DFT-r2SCAN predicts that Ba3P14 (P21/c) has a mean on-site force constant Φ_ii of Ba of 50 N/m and a mean on-site force constant Φ_ii of P of 173 N/m.
r2SCAN+rVV10 gives Zn2TeSe (Cm) (remark: without LO-TO splitting) an ω_max(Γ) of 215 cm-1.